Computed values

Formula & Symmetry & Method & Mean electron mass [m_e] \\
\hline
InSb3SSe5 & Cm, #8 & optB88-vdW & 0.27 \\